formula  symmetry  system  theory  remark  result
Mg-Ir-Ag compound Mg3Ir2Ag  P4/mmm  -  DFT (PBEsol)  -  ΔEf -0.24 eV/atom
AgAlSTe  I212121  -  r2SCAN meta-GGA  -  computed max. energy gap near EF 1.474 eV; computed energy of the lowest unoccupied state relative to the highest occupied state 1.474 eV
Cu2ZnSiSe4 (copper zinc silicon selenide)  Pmn2_1  substitutional Pb impurity at the Si site (Pb_{Si}), 1 out of 4  DFT-LDA  doubtful: it includes the strain energy of another functional's geometry  substitution energy 1.06 eV
Sc-In-Al compound Sc6InAl5  C2/m  substitutional Cd impurity at the Al site (Cd_{Al}) (site 3 of 3), 1 out of 10  DFT-LDA  doubtful: it includes the strain energy of another functional's geometry  substitution energy 0.22 eV
cesium lithium thorium selenide (Cs2Li2ThSe4)  C2/m  neutral Cs vacancy defect (v_{Cs}), 27-atom simulation cell  r2SCAN meta-GGA  -  average outward relaxation of the first-neighbor shell around the defect 0.024 Å; largest host-atom relaxation distance 0.175 Å
barium iridium phosphide (BaIrP)  Cmce  (001) surface plane, slab thickness = 7.7 Å  r2SCAN meta-GGA  doubtful: the gap is so narrow that the bands may be crossed or inverted  computed lowest direct band-gap energy E_dir 0.221 eV
Hf-Pd-Ag compound HfPd2Ag  P4/mmm  substitutional Sc impurity at the Hf site (Sc_{Hf}), 1 out of 8  r2SCAN+SOC  -  near-Fermi-level density of states (DOS, window half-width ≈ 0.4 eV) 0.316 states/eV per atom
Mg-La-Pd compound MgLaPd2  R-3m  -  HISS  -  computed bandgap energy 0.00 eV
Sc-Rh-Zn compound Sc2RhZn  Fm-3m  neutral antisite Zn on the Sc sublattice (Zn_{Sc}), 32-atom simulation cell, with respect to the elemental phases  HSE06 hybrid DFT  doubtful: it includes the strain energy of another functional's geometry  E_form 1.01 eV
La-Ga-Al compound LaGa3Al  I4mm  (100) surface plane, slab thickness = 9.0 Å  HSEsol  -  WF 3.86 eV
FeTi2O5  Cmcm  -  TASK  -  maximum spin magnetic moment on a single atom 3.833 Bohr magnetons
Mg2Si (magnesium silicide)  P-62m  -  r2SCAN+rVV10  -  near-Fermi-level density of states (DOS, window half-width ≈ 0.2 eV) 0.192 states/eV per atom
HCuOF  P2_1/c  substitutional Ag impurity at the Cu site (Ag_{Cu}), 1 out of 8  HSE06 hybrid DFT  -  substitution energy 2.09 eV
LaRhBN(001) surface  P4/nmm  slab thickness = 22.4 Å  HSE06 hybrid DFT  -  computed bandgap energy 0.00 eV
Y-Ga-Sn compound Y5Ga2Sn  Fmmm  neutral antisite Sn on the Ga sublattice (Sn_{Ga}), 32-atom simulation cell  DFT (PBEsol)  doubtful: it relaxed to a cell whose proportions differ from the given one's by over 8%  near-Fermi-level density of states (DOS, window half-width ≈ 0.4 eV) 1.070 states/eV per atom
LaSe2 (lanthanum diselenide)  Immm  -  N12  -  V/N 28.6 A^3/atom
Ba-Pt-Zn compound BaPt2Zn2  I4/mmm  substitutional La impurity at the Ba site (La_{Ba}), 1 out of 5  PET-OMat-S (machine-learned potential)  -  substitution energy -0.75 eV
hafnium zirconium titanium nitride (HfZr2TiN2)  Amm2  substitutional S impurity at the N site (S_{N}) (next to 2 Hf, 2 Ti and 2 Zr), 1 out of 8  MACE-MPA-0 (machine-learned potential)  -  substitution energy 1.24 eV
manganese aluminum silicide (Mn2AlSi)  I4/mmm  (100) surface plane, slab thickness = 7.5 Å  r2SCAN meta-GGA  -  WF 4.45 eV
SrScAgSeTe2  Cmcm  (010) surface, 14.1 Å film  r2SCAN meta-GGA  -  specific surface energy 0.63 J m⁻²
Pd  Fm-3m  Sb substituting for Pd, 1 in 27  r2SCAN-L  doubtful: it includes the strain energy of another functional's geometry  substitution energy -1.87 eV
MnGa2S2Se2  P1  neutral S interstitial (S_{i}), 35-atom simulation cell  r2SCAN meta-GGA  -  total spin moment ms of the cell 25 Bohr magnetons; maximum spin magnetic moment on a single atom 4.406 Bohr magnetons
titanium nickel carbide (Ti4NiC2)  Cmcm  substitutional Mn impurity at the Ni site (Mn_{Ni}), 1 out of 6  DFT (PBEsol)  -  substitution energy 0.95 eV
Ti2GaC MAX phase(11-20) surface  -  slab thickness = 4.6 Å  r2SCAN meta-GGA  -  mean distance to the closest neighbouring atom 2.202 Å; film thickness t from the outermost nuclear positions 2.908 Å; minimum distance between any two atoms 2.009 Å